{"formula": "gaseous BMe2(NH3)⁺", "case": "singlet, cation of: amminedimethylboron", "xc": "ωB97X-D3(BJ)", "ZPVE [eV]": 3.185}
{"formula": "amorphous InGaZnO4 with 6.9 OH per nm²", "case": "tricarbonyl(trimethylenemethane)ruthenium adsorbed on a full inhibitor layer of butanethiol (bound by BuSH + OH* → C4H9S* + H2O; 5.2 per nm²), less one molecule per cell,, 1.16 nm² cell, gas at 10 Pa", "xc": "transition-state theory on optB88-vdW//r2SCAN+rVV10", "remark": "not checked against measurements; one patch of a glass that a learned potential made; the slab has a lower form; with estimated vibrations", "log10 θeq of the intact molecule at 250 °C, neglecting reactions": -8.3}